DFT results

We ran r²SCAN+rVV10 on La2AgGaSe5 (space group #36) and found that its electron m* (∥ a) is 0.17 m_0, its electron effective mass along the c axis is 1.0 m_0 and its effective electron mass in the b direction is 2.4 m_0.
We ran r²SCAN+rVV10 on Ba4SnTe5 (space group I4/mmm) and found that its electron mass m* in the basal (ab) plane is 0.16 m_0.
When CaGa2Br6 (space group R3) is calculated with r²SCAN+rVV10, the electron mass m* in the basal (ab) plane is 0.79 m_0 and the electron effective mass along the c axis is 3.8 m_0.
We ran r²SCAN+U on Y2MnO4(AsO4) (space group #119) and found that its electron mass m* in the basal (ab) plane is 17 m_0 and its electron effective mass along the c axis is 6.3 m_0.
When Rb3HoTm2O6 (space group C2/m) is calculated with r2SCAN, the effective electron mass in the b direction is 0.54 m_0, the electron m* (∥ a) is 0.54 m_0 and the electron effective mass perpendicular to the ab plane is 0.65 m_0.
We ran r2SCAN on MgCO3 (space group #150) and found that its electron mass m* in the basal (ab) plane is 1.1 m_0 and its electron effective mass along the c axis is 1.3 m_0.
We ran r²SCAN+rVV10 on Tl3La2NdSe6 (space group #12) and found that its electron m* (∥ a) is 0.74 m_0, its effective electron mass in the b direction is 0.82 m_0 and its electron effective mass perpendicular to the ab plane is 2.6 m_0.
We ran r²SCAN+rVV10 on C2H6N2O (space group #14) and found that its me* (15° from a*) is 0.73 m_0, its electron effective mass at 15° from the c axis is 0.79 m_0 and its effective electron mass in the b direction is 1.9 m_0.
When Pb5S2I6 (space group #12) is calculated with r²SCAN+rVV10, the effective electron mass in the b direction is 0.22 m_0 and the electron m* (∥ a) is 0.56 m_0.
When NaBaY(BO3)2 (space group R-3) is calculated with r2SCAN, the electron mass m* in the basal (ab) plane is 0.60 m_0 and the electron effective mass along the c axis is 0.44 m_0.
When Ag2CuRhCl6 (space group #1) is calculated with r²SCAN+rVV10, the electron effective mass me* at 24° to [111] is 0.63 m_0, the electron effective mass at 11° from the b axis is 1.5 m_0 and the electron effective mass me* at 16° to [1−1−1] is 9.1 m_0.
When Rb2Na3H5 (space group #12) is calculated with r2SCAN, the electron effective mass me* at 10° from a is 0.38 m_0, the conduction-band effective mass at 10° from the normal to the (001) plane is 0.78 m_0 and the effective electron mass in the b direction is 0.80 m_0.
When TlFe2Cl8 (space group #12) is calculated with r²SCAN+U+rVV10, the electron effective mass at 5° from the c axis is 2.6 m_0, the me* (5° from a*) is 13 m_0 and the effective electron mass in the b direction is 20 m_0.
When LiCo(SO4)(OH) (space group #14) is calculated with r²SCAN+U, the effective electron mass in the b direction is 48 m_0.
We ran r²SCAN+U on VP2O7 (space group #15) and found that its effective electron mass in the b direction is 2.6 m_0.
We ran r2SCAN on Na2Nb2MoS6 (space group R32) and found that its electron mass m* in the basal (ab) plane is 0.70 m_0 and its electron effective mass along the c axis is 0.77 m_0.